tetragonal Co₂ZrSi₂ in I4/mmm; SevenNet-0 (machine-learned potential); lowest optical phonon at the zone centre (negative if imaginary) 132.9 cm⁻¹
argutite (GeO₂), +1.5% strain along [110], no Poisson relaxation; DFT (PBE); lowest optical phonon at the zone centre (negative if imaginary) 155.7 cm⁻¹
orthorhombic Rh₅CoAl₆ in Cmmm; PET-OMat-S (machine-learned potential); lowest optical phonon at the zone centre (negative if imaginary) 133.8 cm⁻¹
monoclinic ordered Ge₀.₁₂₅Si₀.₈₇₅ in Pm, [010], [100] shear strain component = +4.5%; DFT (PBEsol); lowest optical phonon at the zone centre (negative if imaginary) 76.61 cm⁻¹
rhombohedral CaCNSb in R3m; DFT (PBEsol); lowest optical phonon at the zone centre (negative if imaginary) 66.80 cm⁻¹
tetragonal ordered HgSe₀.₂₅Te₀.₇₅ in P-4m2; DFT (PBEsol); lowest optical phonon at the zone centre (negative if imaginary) 14.98 cm⁻¹
tetragonal IrCo₂Ni in P4/mmm, under 16 GPa pressure; MACE-MPA-0 (machine-learned potential); lowest optical phonon at the zone centre (negative if imaginary) 126.6 cm⁻¹
tetragonal YInGa₂N₄ in I-4; PET-OMat-S+D3(BJ) (machine-learned potential); lowest optical phonon at the zone centre (negative if imaginary) 139.6 cm⁻¹
2H-CuInO2 in P63/mmc, +3.6% biaxial strain in the (0001) plane; revPBE+D3(BJ); lowest optical phonon at the zone centre (negative if imaginary) 31.04 cm⁻¹
cubic Ir₃Pb in Pm-3m; DFT (PBEsol); lowest optical phonon at the zone centre (negative if imaginary) 70.34 cm⁻¹
NiAs-type SnCu, uniaxial [0001] strain of +0.5%; r2SCAN meta-GGA; lowest optical phonon at the zone centre (negative if imaginary) 108.0 cm⁻¹
orthorhombic Li₂YTe₂F in Cmmm; PET-MAD-S 1.6 (machine-learned potential); lowest optical phonon at the zone centre (negative if imaginary) -110.1 cm⁻¹
cubic WIr₃ in Pm-3m; DFT (PBE); lowest optical phonon at the zone centre (negative if imaginary) 102.9 cm⁻¹
rhombohedral CaZrPd₄Bi₂ in R-3m; PET-MAD-S 1.6 (machine-learned potential); lowest optical phonon at the zone centre (negative if imaginary) -30.36 cm⁻¹
SrSnO2 in Cmc21; rVV10; lowest optical phonon at the zone centre (negative if imaginary) -118.6 cm⁻¹
Ge3Si in C2/m, -3% biaxial strain in the (001) plane; PET-MAD-S 1.6 (machine-learned potential); lowest optical phonon at the zone centre (negative if imaginary) 67.22 cm⁻¹